Computed values

1. S_Al substitutional defect at the (112) symmetric [1-10]-tilt grain boundary in θ-CuAl2, Γ = 1/0.83 atoms/nm²: PBEsol (remark: not checked against measurements) minimum segregation energy over all sites, relative to a substitutional site in bulk CuAl2 (negative if bound) -0.42 eV